Computed values

compound & space group & functional & ΔH$_{f}$ [eV atom⁻¹] \\
\hline
rhombohedral Al2 La1 Pt4 Zn1 & R-3m, #166 & r²SCAN & -1.04 \\
orthorhombic Cu1 Hf1 Zn2 & Cmcm, #63 & r²SCAN & -0.20 \\
LiPaTa2O8 & C2/m & r²SCAN & -3.18 \\
monoclinic Cu1 Na1 Se3 Ti1 & P2$_{1}$/m, #11 & r²SCAN & -1.09 \\